Computed values

SevenNet-l3i5 (machine-learned potential) gives GdCoPb₅ (P4/mmm, #123) (ε_biax = +2% in the (001) plane) a strain energy Es of 3.836 meV per atom and an average in-plane stress (tensile positive) of 1.064 GPa. MACE-MPA-0 (machine-learned potential) predicts that YSb2 (P4/nmm) has a V/N of 28.1 Å^3/atom. GGA-PBEsol gives Y2ScAlO6 (R-3) (+1.6% uniaxial strain along [0001]) a ⟨ε⊥⟩ of -0.193 %. GGA-PBEsol predicts that KIrSe₂ (P3̄m1, #164) has an orientationally averaged effective hole mass (harmonic average) of 0.896 m0, a G_Hill of 34.38 GPa, a Young's modulus E in the Hill approximation of 87.22 GPa, a c11 of 134.8 GPa and a c12 of 47.13 GPa.